Q: What does DFT (r2SCAN) give for tetragonal ZrRh$_{4}$In$_{3}$ (I4/mmm, No. 139)?
A: The incompressibility is 175 GPa.

Q: What does DFT (r2SCAN) give for orthorhombic CeCrCoB$_{6}$ (Imm2, No. 44)?
A: The incompressibility is 237 GPa.

Task: estimate the DFT (r2SCAN) result for trigonal YMgRh$_{2}$IrZn (P3m1, No. 156).
Answer: incompressibility 145 GPa

Task: estimate the DFT (r2SCAN) result for tetragonal Mn$_{4}$Rh$_{2}$Cu$_{2}$N (I4/mmm, No. 139).
Answer: incompressibility 156 GPa

Task: estimate the r2SCAN+rVV10 result for tetragonal Cu$_{3}$AsTe$_{4}$ (I$\bar{4}$2m, No. 121).
Answer: incompressibility 60 GPa

Q: What does DFT (r2SCAN) give for cubic FeTe$_{2}$ (Pa$\bar{3}$, No. 205)?
A: The incompressibility is 36 GPa.

Q: What does r2SCAN+D4 give for Sb2S (P-3m1)?
A: The incompressibility is 33 GPa.

Q: What does DFT (r2SCAN) give for monoclinic K$_{3}$Na$_{2}$Sr$_{3}$Nb$_{4}$Mo$_{4}$O$_{24}$ (C2, No. 5)?
A: The incompressibility is 187 GPa.

Q: What does DFT (r2SCAN) give for rhombohedral BaYScZrO$_{6}$ (R3, No. 146)?
A: The incompressibility is 147 GPa.

Q: What does DFT (r2SCAN) give for CaNi2 (P6/mmm)?
A: The incompressibility is 81 GPa.

Q: What does DFT (PBEsol) give for monoclinic Mn$_{3}$Ni$_{2}$Be$_{20}$Al$_{5}$ (C2, No. 5)?
A: The incompressibility is 151 GPa.

Task: estimate the DFT (r2SCAN) result for monoclinic Hf$_{4}$CrNi$_{3}$As$_{4}$ (Pm, No. 6).
Answer: incompressibility 163 GPa